First-principles data

(2×1) Si(100) with Cl on every dimer atom, one each, etch step Cl(g) → Cl (on its neighbour Si), with none of the surface's bonds parted (the first reaction of Cl• near the Si-Si back bond of (*O)(*Si)(*SiCl)SiCl; O inserted in one of its back bonds), 1.18 nm² surface cell / rev-vdW-DF2//r2SCAN+rVV10 (remark: r2SCAN+rVV10 missed its lab check on barriers; another bond may react more easily; its electronic state is in doubt; semilocal DFT tends to lower or remove radicals' barriers; the etchant has already bound at the start; the path was followed in a higher electronic state; the saddle may be that of another motion) / activation barrier (from the start of the path): 0.05 eV
β-Si3N4(0001) with 6.0 NH2 and 6.0 NH per nm², reaction N-H* + Cu(dmap)2 → N-Cu(dmap)* + Hdmap (first ligand exchange; dmap = 1-dimethylamino-2-propoxo), 1.50 nm² cell / RPBE//r2SCAN+rVV10 (remark: r2SCAN+rVV10 missed its lab check on barriers) / activation barrier (from the adsorbed state): 1.44 eV / transition-state energy (relative to the separated reactants): 1.98 eV / reverse barrier (from the adsorbed products): 0.09 eV / overall barrier (largest rise from any state to a later one, desorption included): 1.98 eV
H-covered 4H-SiC(0001), reaction SiH4(g) + H* → SiH3* + H2(g) (exchange with a surface group; the molecule's Si atom gives one of its own H atoms to the leaving group, and takes the surface's) at a surface Si atom, 0.98 nm² cell / RPBE//r2SCAN+rVV10 (remark: not checked against measurements) / activation barrier (from the adsorbed state): 2.26 eV / transition-state energy (relative to the separated reactants): 2.32 eV / overall barrier (largest rise from any state to a later one, desorption included): 2.32 eV
(2×1) Ge(100) with one hydrogen atom chemisorbed on each atom of the surface dimers, etch step F2(g) → F (on a further Ge) + F (on the site's own Ge), with none of the surface's bonds parted, though Ge-Ge is stretched to 3.0 Å (the first reaction of F2 near the Ge-Ge back bond of (*Ge)2(*GeH)GeH), 1.28 nm² surface cell / r2SCAN+rVV10 (remark: this method missed its lab check on barriers; a spin crossing wasn't calculated; another bond may react more easily; no saddle was found) / activation barrier (from the start of the path): 0.00 eV
AlN(11-20) (clean surface), reaction C3H8(g) → CH(CH3)2* + H* (dissociative adsorption; CH(CH3)2 goes to the Al atom and H to the N atom) at two bonded surface atoms (bare Al and bare N), 1.07 nm² supercell / RPBE//r2SCAN+rVV10 (remark: r2SCAN+rVV10 missed its lab check on barriers) / activation barrier (from the adsorbed state): 1.45 eV / transition-state energy (relative to the separated reactants): 1.65 eV / reverse barrier: 1.43 eV / overall barrier (largest rise from any state to a later one): 1.65 eV
(01-12) surface of α-AlF3 at its hexacoordinate site, ligand transfer F* + Sn(acac)2 → acac* + SnF(acac), which hands acac to a top Al atom (originally bonded to 6 F), 1.92 nm² surface cell / r2SCAN+rVV10 (remark: this method missed its lab check on barriers; a lower path may exist; the saddle may be that of another motion) / activation barrier (from an intermediate): 1.37 eV / transition-state energy (relative to the separated reactants): -1.36 eV / reverse barrier (from the adsorbed products): 2.44 eV
dimerized Si0.5Ge0.5(100)-(2×1) with all dimer atoms singly capped by hydrogen, etch step H(g) → H (on the site's neighbour Si), with the surface's Ge-Si parted (the first reaction of H• near the Si-Si back bond of (*GeH)(*Si)2SiH), near the site: one Si that starts bonded to Si at 2.35, Ge at 2.38, Ge at 2.40 and Ge at 2.41 Å, 1.22 nm² cell / r2SCAN+rVV10 (remark: this method missed its lab check on barriers; another bond may react more easily; no saddle was found; one random arrangement of the alloy; semilocal DFT tends to lower or remove radicals' barriers) / activation barrier (from the start of the path): 0.00 eV
otherwise H-covered InN(0001)-(2×2) N-adatom surface, reaction SiH3* + H* → SiH4(g) (recombinative desorption) at an adatom and the nearest rest atom (N-SiH3 and In-H), 1.30 nm² surface cell / r2SCAN+rVV10 (remark: this method missed its lab check on barriers; the reference surface relaxed to a lower form) / activation barrier: 2.81 eV / reverse barrier (from the adsorbed products): 0.01 eV
HfF4 (100) surface, ligand transfer F* + SnCl4 → Cl* + SnFCl3, which hands Cl to a top Hf atom (originally bonded to 6 F), 1.52 nm² surface cell / ωB97M-V//r2SCAN+rVV10 (remark: r2SCAN+rVV10 missed its lab check on barriers; a higher saddle may lie on the way) / activation barrier (from the adsorbed state): 0.45 eV / transition-state energy (relative to the separated reactants): -0.35 eV / reverse barrier (from the adsorbed products): 0.09 eV / overall barrier (largest rise from any state to a later one, desorption included): 1.37 eV
bare α-quartz SiO2(0001), closed by siloxane bridges, reaction Sn(NMe2)4 → Sn(NMe2)3* + NMe2* (dissociative adsorption), 1.44 nm² surface cell / ωB97M-V//r2SCAN+rVV10 (remark: r2SCAN+rVV10 missed its lab check on barriers; may be largely strain) / activation barrier (from the adsorbed state): 3.30 eV / transition-state energy (relative to the separated reactants): 2.54 eV / overall barrier (largest rise from any state to a later one): 3.30 eV
GaN(0001) surface with 3/4 ML NH2 and 1/4 ML NH3 atop the surface Ga atoms, etch step *Ga + *NH2 + HF(g) + HF(g) → *Ga-F + HF(g) + NH3(g) (HF turning NH2 into NH3, with a second HF as the proton's relay), 1.05 nm² surface cell / rev-vdW-DF2//r2SCAN+rVV10 (remark: not checked against measurements; a barrierless path may exist; a higher saddle may lie on the way; the polar slab has an unscreened field; the saddle covers only a later part of the step) / activation barrier (from the start of the path): 1.47 eV / transition-state energy (relative to the separated reactants): -0.22 eV
am-HfO2 with 6.7 F per nm² of surface, ligand transfer F* + GaCl3 → Cl* + GaFCl2, which hands Cl to a top Hf atom (originally bonded to 5 F and 1 O), 1.19 nm² surface cell / rev-vdW-DF2//r2SCAN+rVV10 (remark: r2SCAN+rVV10 missed its lab check on barriers; a higher saddle may lie on the way; a lower path may exist; one patch of a glass that a learned potential made; the barrier may be largely the molecule's release from another site; the surface is metastable, as it has a lower form) / activation barrier (from the adsorbed state): 0.75 eV / transition-state energy (relative to the separated reactants): -0.49 eV / reverse barrier (from the adsorbed products): 0.26 eV
non-crystalline ZrO2, reaction Zr-O + H2S → Zr-SH + H-O of one molecule with one Zr-O bond, via the lowest-energy TS located among the bonds studied / r2SCAN+rVV10 (remark: barely checked against measurements; a learned potential made the glass; probably about 0.2 eV too low, to judge by coupled cluster on molecules; the search is unsure in glasses with a metal; the molecule may have easier ways to react; the attacked bond doesn't fully break; includes the molecule's move from another atom, where it may react more easily) / activation barrier (from the molecule's lowest state beside the bond): 0.18 eV
bare Cu(111) facet, reaction NMe2* → MeN=CH2* + H* (ligand's decomposition on a metal; following HNMe2 → NMe2* + H), 0.88 nm² surface cell / r2SCAN+rVV10 / activation barrier: 1.02 eV / reverse barrier: 0.85 eV
clean AlSb(110), reaction GaCl3(g) → GaCl2* + Cl* (dissociative adsorption; GaCl2 goes to the Sb atom and Cl to the Al atom) at two bonded surface atoms (bare Al and bare Sb), 1.61 nm² cell / ωB97M-V//r2SCAN+rVV10 (remark: r2SCAN+rVV10 missed its lab check on barriers; the saddle may be that of another motion) / activation barrier (from the adsorbed state): 0.53 eV / transition-state energy (relative to the separated reactants): -2.03 eV
ZnF2 (110) surface, ligand transfer F* + CCl4 → Cl* + CFCl3, which hands Cl to a top Zn atom (originally bonded to 5 F), 1.65 nm² surface cell / HSE06-D3(BJ)//r2SCAN+rVV10 (remark: r2SCAN+rVV10 missed its lab check on barriers; the saddle may be that of another motion) / activation barrier (from the adsorbed state): 1.17 eV / transition-state energy (relative to the separated reactants): 0.50 eV / reverse barrier (from the adsorbed products): 1.60 eV / overall barrier (largest rise from any state to a later one, desorption included): 1.17 eV
hydroxylated α-Al2O3(0001) surface (15.3 bridging OH nm⁻²), reaction O-AlBr2* + H2O → O-AlBr(OH)* + HBr (co-reactant's ligand exchange; following O-H* + AlBr3 → O-AlBr2* + HBr; the grafted Al is bonded to one O and two OH of the surface), 1.37 nm² surface cell / ωB97M-V//r2SCAN+rVV10 (remark: r2SCAN+rVV10 missed its lab check on barriers; a lower path may exist; the saddle may be that of another motion) / activation barrier (from the adsorbed state): 0.55 eV / transition-state energy (relative to the separated reactants): -0.19 eV / reverse barrier (from the adsorbed state): 0.30 eV
hydroxylated anatase TiO2(001), with 4.7 terminal OH per nm², reaction OH* + phenol → OPh* + H2O (surface group's replacement), 1.28 nm² cell / r2SCAN+rVV10 (remark: not checked against measurements) / activation barrier (from the adsorbed state): 0.49 eV / transition-state energy (relative to the separated reactants): -0.42 eV / reverse barrier (from the adsorbed products): 0.22 eV / overall barrier (largest rise from any state to a later one, desorption included): 0.66 eV
β-ZrF4(100) with one added ZrF4 unit, ligand transfer F* + HI → I* + HF, which hands I to the added Zr atom (originally bonded to 6 F), 1.54 nm² surface cell / rev-vdW-DF2//r2SCAN+rVV10 (remark: r2SCAN+rVV10 missed its lab check on barriers) / activation barrier (from the adsorbed state): 0.37 eV / transition-state energy (relative to the separated reactants): 0.11 eV / reverse barrier (from the adsorbed products): 0.13 eV / overall barrier (largest rise from any state to a later one, desorption included): 0.70 eV
Si52N56H16 supercell representing Si-rich amorphous SiN:H with 13 at% H, reaction Si-H + NH3 → Si-NH2 + H2 of one molecule with one Si-H bond, 3 typical bonds, averaged / rev-vdW-DF2 on r2SCAN+rVV10 geometries (remark: barely checked against measurements; the glass is a bond-switching model; probably about 0.2 eV too low, to judge by coupled cluster on molecules; at some sites a higher saddle may lie on the way; at some sites it includes the molecule's move from another atom, where it may react more easily) / activation barrier (from the molecule's lowest state beside the bond): 1.40 eV
otherwise bare InP(110), reaction AsH3(g) + Cl* → AsH2* + HCl(g) (exchange with a surface group; the molecule's H atom bonds to the surface group's Cl atom, and the rest of the molecule stays on the surface) at a surface In atom, H adsorbed on a neighbouring P atom, 1.47 nm² slab cell / RPBE//r2SCAN+rVV10 (remark: not checked against measurements; the barrier may be largely the molecule's release from another site; the saddle may be that of another motion) / activation barrier (from the adsorbed state): 0.98 eV / transition-state energy (relative to the separated reactants): 0.76 eV / reverse barrier (from the adsorbed products): 0.00 eV / overall barrier (largest rise from any state to a later one, desorption included): 1.01 eV
clean GaSb(110) surface, etch step (*Sb)2(*SbH)GaBr → the surface without it + GaBr(g) (GaBr leaving; once the site has reacted with 1 HBr), 1.58 nm² surface cell / rev-vdW-DF2//r2SCAN+rVV10 (remark: not checked against measurements; it's only for a move to another site; the saddle may be that of another motion) / activation barrier: 1.43 eV / reverse barrier (from the adsorbed products): 0.73 eV / overall barrier (largest rise from any state to a later one, desorption included): 1.57 eV
amorphous Na2Si2O5, reaction Na-O + H2 → Na-H + H-O of one molecule with one Na-O bond, at the bond with the lowest transition state found / r2SCAN on r2SCAN+rVV10 geometries (remark: barely checked against measurements; a learned potential made the glass; probably about 0.2 eV too low, to judge by coupled cluster on molecules; the search is unsure in glasses with a metal; the attacked bond doesn't fully break) / activation barrier (from the molecule's lowest state beside the bond): 1.07 eV
H/Ge(001)-(2×1), reaction GeH3SiH3(g) + H* → GeH3* + SiH4(g) (exchange with a surface group; the two bonds swap partners) at a surface Sn atom next to Ge, 2.56 nm² surface cell / rev-vdW-DF2//r2SCAN+rVV10 (remark: not checked against measurements) / activation barrier (from the adsorbed state): 1.47 eV / transition-state energy (relative to the separated reactants): 1.15 eV / overall barrier (largest rise from any state to a later one, desorption included): 1.47 eV
otherwise bare GaAs(110) with its in-plane lattice constants changed by −3.0%, reaction H* + H* → H2(g) (recombinative desorption) at two bonded surface atoms (Ga-H and As-H), 1.27 nm² surface cell / RPBE//r2SCAN+rVV10 (remark: r2SCAN+rVV10 missed its lab check on barriers; a higher saddle may lie on the way) / activation barrier: 1.22 eV / reverse barrier (from the adsorbed products): 1.38 eV
clean w-ZnO(10-10), reaction ZnEt* → Zn* + Et* (further dissociation; following ZnEt2 → ZnEt* + Et*; the grafted Zn is bonded to one O of the surface), 1.34 nm² surface cell / r2SCAN+rVV10 (remark: not checked against measurements; a lower path may exist) / activation barrier: 2.23 eV / reverse barrier: 0.10 eV
bare bixbyite In2O3(111), etch step Cl2(g) → Cl (on 1 In and 1 O) + Cl (on 2 In), with the surface's In-O parted (Cl2 breaking its Cl-Cl bond), 1.78 nm² cell / r2SCAN+rVV10 (remark: not checked against measurements; a barrierless path may exist; a lower path may exist) / activation barrier (from the adsorbed state): 0.07 eV / transition-state energy (relative to the separated reactants): -0.60 eV / reverse barrier: 0.88 eV / overall barrier (largest rise from any state to a later one): 0.07 eV
hydroxylated hexagonal La2O3(0001), with 10.0 OH per nm², reaction O-AlMe(OiPr)* + H2O → O-Al(OH)(OiPr)* + CH4 (co-reactant's ligand exchange; following O-H* + AlMe2(OiPr) → O-AlMe(OiPr)* + CH4; the grafted Al is bonded to one O and one OH of the surface), 1.20 nm² cell / rev-vdW-DF2//r2SCAN+rVV10 (remark: r2SCAN+rVV10 missed its lab check on barriers) / activation barrier (from the adsorbed state): 1.12 eV / transition-state energy (relative to the separated reactants): 0.43 eV / reverse barrier (from the adsorbed products): 2.16 eV
amorphous Si2N2O surface with 1.7 NH2/nm², 3.4 OH/nm² and 3.4 NH/nm², etch step (*NH)2(*O)Si(OH) + HF(g) → (*NH)2(*O)SiF + H2O(g) (HF replacing OH), cleavage of the 1.62 Å bond of the Si initially coordinated by O at 1.62 and 1.66 Å and N at 1.70 and 1.73 Å, cell area 1.18 nm² / r2SCAN+rVV10 (remark: this method missed its lab check on barriers; its edge-sharing tetrahedra may be unusually reactive; one patch of a glass that a learned potential made; one site of one small amorphous model; the surface is metastable, as it has a lower form) / activation barrier (from the adsorbed state): 1.47 eV
CaF2(111), ligand transfer F* + Hacac → acac* + HF, which hands acac to a top Ca atom (originally bonded to 7 F), 1.52 nm² cell / rev-vdW-DF2//r2SCAN+rVV10 (remark: r2SCAN+rVV10 missed its lab check on barriers; a lower path may exist) / activation barrier (from the adsorbed state): 0.73 eV / transition-state energy (relative to the separated reactants): 0.04 eV / reverse barrier (from the adsorbed products): 0.10 eV / overall barrier (largest rise from any state to a later one, desorption included): 1.35 eV